Q: What does r2SCAN give for Bi2TeO6 [P21/c]?
A: The elastic stiffness C11 is 122 GPa, the elastic stiffness C12 is 11.8 GPa, the elastic stiffness C13 is 10.1 GPa, the elastic stiffness C22 is 39.0 GPa, the elastic stiffness C23 is 26.2 GPa and the elastic stiffness C33 is 43.4 GPa.

Task: estimate the r2SCAN result for Ir1 La2 Sn3 [Cm].
Answer: elastic stiffness C44 32.0 GPa, elastic stiffness C55 19.3 GPa, elastic stiffness C66 30.7 GPa, elastic stiffness C15 -5.8 GPa, elastic stiffness C25 9.5 GPa and elastic stiffness C35 -2.5 GPa

Task: estimate the r2SCAN result for Pt1 Sn1 Sr1 Zn2 [Imm2].
Answer: elastic stiffness C44 25.7 GPa, elastic stiffness C55 35.5 GPa and elastic stiffness C66 17.1 GPa

Q: What does r²SCAN+rVV10 give for (C6H6O2)(C10H2N4) [P-1]?
A: The elastic stiffness C24 is -2.4 GPa, the elastic stiffness C25 is 2.1 GPa, the elastic stiffness C26 is 1.2 GPa, the elastic stiffness C34 is 3.3 GPa, the elastic stiffness C35 is -4.8 GPa and the elastic stiffness C36 is 1.3 GPa.

Q: What does r2SCAN give for Co5 Si1 [Cmmm]?
A: The elastic stiffness C44 is 150 GPa, the elastic stiffness C55 is 122 GPa and the elastic stiffness C66 is 152 GPa.

Task: estimate the r2SCAN result for LuGaO3 [P63/mmc].
Answer: elastic stiffness C11 280 GPa, elastic stiffness C12 131 GPa, elastic stiffness C13 157 GPa, elastic stiffness C33 275 GPa and elastic stiffness C44 117 GPa

Q: What does r2SCAN give for Ag2MgF8 [P21/c]?
A: The elastic stiffness C46 is 1.5 GPa.

Task: estimate the r2SCAN result for Pd1 Sn1 Y1 [Pnma].
Answer: elastic stiffness C11 151 GPa, elastic stiffness C12 50.3 GPa, elastic stiffness C13 59.7 GPa, elastic stiffness C22 169 GPa, elastic stiffness C23 105 GPa and elastic stiffness C33 165 GPa

Q: What does r2SCAN give for Co4 Ga3 Zn1 [P4/mmm]?
A: The elastic stiffness C11 is 233 GPa, the elastic stiffness C12 is 118 GPa, the elastic stiffness C13 is 113 GPa, the elastic stiffness C33 is 253 GPa, the elastic stiffness C44 is 124 GPa and the elastic stiffness C66 is 127 GPa.

Q: What does r2SCAN give for La2Mg3Pt2Al [Cm]?
A: The elastic stiffness C46 is 4.9 GPa.

Task: estimate the r2SCAN result for As1 Mg3 Pd4 [R-3m].
Answer: elastic stiffness C11 173 GPa, elastic stiffness C12 90.2 GPa, elastic stiffness C13 75.6 GPa, elastic stiffness C33 197 GPa, elastic stiffness C44 21.4 GPa and elastic stiffness C14 -17.6 GPa

Task: estimate the r2SCAN result for P1 Pt1 S2 Y4 [P2/m].
Answer: elastic stiffness C44 62.1 GPa, elastic stiffness C55 50.1 GPa, elastic stiffness C66 49.9 GPa, elastic stiffness C15 -13.4 GPa, elastic stiffness C25 15.7 GPa and elastic stiffness C35 0.7 GPa

Task: estimate the r2SCAN result for TiTaNiPd [P4mm].
Answer: elastic stiffness C11 263 GPa, elastic stiffness C12 163 GPa, elastic stiffness C13 148 GPa, elastic stiffness C33 266 GPa, elastic stiffness C44 101 GPa and elastic stiffness C66 103 GPa

Q: What does r²SCAN+U give for Ba2 Cr2 O13 Ti4 [C2/m]?
A: The elastic stiffness C11 is 172 GPa, the elastic stiffness C12 is 98.4 GPa, the elastic stiffness C13 is 86.8 GPa, the elastic stiffness C22 is 328 GPa, the elastic stiffness C23 is 97.5 GPa and the elastic stiffness C33 is 264 GPa.

Task: estimate the r2SCAN result for Zr2Bi [I4/mmm] (remark: elastically unstable).
Answer: elastic stiffness C11 130 GPa, elastic stiffness C12 93.0 GPa, elastic stiffness C13 82.8 GPa, elastic stiffness C33 163 GPa, elastic stiffness C44 -1.1 GPa and elastic stiffness C66 81.2 GPa

Q: What does r²SCAN+rVV10 give for ScZr4Te8 [R-3m]?
A: The elastic stiffness C11 is 98.6 GPa, the elastic stiffness C12 is 24.3 GPa, the elastic stiffness C13 is 28.6 GPa, the elastic stiffness C33 is 74.3 GPa, the elastic stiffness C44 is 31.8 GPa and the elastic stiffness C14 is -10.2 GPa.

Q: What does r2SCAN give for Nb4 Rh2 Ta5 [C2/m]?
A: The elastic stiffness C44 is 64.8 GPa, the elastic stiffness C55 is 74.0 GPa, the elastic stiffness C66 is 61.7 GPa, the elastic stiffness C15 is -2.9 GPa, the elastic stiffness C25 is -6.8 GPa and the elastic stiffness C35 is 1.2 GPa.

Q: What does r2SCAN give for Fe1 Pd4 Ti1 [Cmmm]?
A: The elastic stiffness C44 is 79.8 GPa, the elastic stiffness C55 is 89.7 GPa and the elastic stiffness C66 is 85.0 GPa.

Q: What does r2SCAN give for B2 Cr1 V2 [P4/mbm]?
A: The elastic stiffness C11 is 590 GPa, the elastic stiffness C12 is 96.7 GPa, the elastic stiffness C13 is 127 GPa, the elastic stiffness C33 is 499 GPa, the elastic stiffness C44 is 250 GPa and the elastic stiffness C66 is 217 GPa.

Task: estimate the r²SCAN+rVV10 result for Li2 O3 Se1 [P-1].
Answer: elastic stiffness C11 47.6 GPa, elastic stiffness C12 37.0 GPa, elastic stiffness C13 10.5 GPa, elastic stiffness C22 130 GPa, elastic stiffness C23 16.1 GPa and elastic stiffness C33 34.7 GPa

Task: estimate the r²SCAN+rVV10 result for Ba1 Ga1 La1 S4 [P21/m] (remark: elastically unstable).
Answer: elastic stiffness C44 21.2 GPa, elastic stiffness C55 31.8 GPa, elastic stiffness C66 -3.9 GPa, elastic stiffness C15 -20.7 GPa, elastic stiffness C25 0.9 GPa and elastic stiffness C35 2.0 GPa

Q: What does r2SCAN give for CaYCuSe3 [Cmcm] (remark: elastically unstable)?
A: The elastic stiffness C44 is -1.3 GPa, the elastic stiffness C55 is 30.5 GPa and the elastic stiffness C66 is 35.0 GPa.

Task: estimate the r2SCAN result for Ag1 F5 Ru1 [C2/c].
Answer: elastic stiffness C11 51.9 GPa, elastic stiffness C12 6.8 GPa, elastic stiffness C13 40.1 GPa, elastic stiffness C22 22.5 GPa, elastic stiffness C23 21.0 GPa and elastic stiffness C33 74.2 GPa

Task: estimate the r2SCAN result for O6 Pb1 V2 [Pnma].
Answer: elastic stiffness C11 137 GPa, elastic stiffness C12 80.4 GPa, elastic stiffness C13 56.3 GPa, elastic stiffness C22 213 GPa, elastic stiffness C23 48.1 GPa and elastic stiffness C33 84.1 GPa

Q: What does r2SCAN give for Al2 Pd2 Pt1 [Cmc21] (remark: elastically unstable)?
A: The elastic stiffness C44 is -30.6 GPa, the elastic stiffness C55 is 62.6 GPa and the elastic stiffness C66 is 45.6 GPa.

Task: estimate the r2SCAN result for Cu4 Ge2 Si2 Y3 [Immm].
Answer: elastic stiffness C11 213 GPa, elastic stiffness C12 71.2 GPa, elastic stiffness C13 54.0 GPa, elastic stiffness C22 193 GPa, elastic stiffness C23 50.7 GPa and elastic stiffness C33 224 GPa

Q: What does r²SCAN+rVV10 give for F5 Ga1 In2 [C2/c]?
A: The elastic stiffness C46 is -2.2 GPa.

Q: What does r2SCAN give for ScNi2Al3 [P6/mmm]?
A: The elastic stiffness C11 is 229 GPa, the elastic stiffness C12 is 79.5 GPa, the elastic stiffness C13 is 70.8 GPa, the elastic stiffness C33 is 273 GPa and the elastic stiffness C44 is 85.5 GPa.

Task: estimate the r2SCAN result for O8 Sn1 W2 [P2/c].
Answer: elastic stiffness C44 63.0 GPa, elastic stiffness C55 60.6 GPa, elastic stiffness C66 58.6 GPa, elastic stiffness C15 -16.1 GPa, elastic stiffness C25 -3.4 GPa and elastic stiffness C35 -11.0 GPa

Task: estimate the r2SCAN result for C3 Ti5 Zr1 [C2/m].
Answer: elastic stiffness C46 6.0 GPa

Task: estimate the r2SCAN result for Cu2 S2 Se1 Si1 [Imm2].
Answer: elastic stiffness C44 50.4 GPa, elastic stiffness C55 45.8 GPa and elastic stiffness C66 22.7 GPa

Q: What does r²SCAN+U give for Cu3 Ga1 O14 V4 [P1]?
A: The elastic stiffness C11 is 98.4 GPa, the elastic stiffness C12 is 56.4 GPa, the elastic stiffness C13 is 57.3 GPa, the elastic stiffness C22 is 97.5 GPa, the elastic stiffness C23 is 60.9 GPa and the elastic stiffness C33 is 146 GPa.